Calculated properties

## rhombohedral NbO2F (niobium dioxide fluoride) [R3, #146]
r2SCAN results
enthalpy of formation: -2.9 eV/atom

## orthorhombic BiCu3O4 [Pbcm, #57]
r2SCAN+rVV10 results
enthalpy of formation: -0.8 eV/atom

## trigonal GaHfSbO6 [P-31c, #163]
r2SCAN+rVV10 results
enthalpy of formation: -2.2 eV/atom

## monoclinic Zr8Cu15 [P21, #4], treated as non-magnetic
r2SCAN results
enthalpy of formation: -0.1 eV/atom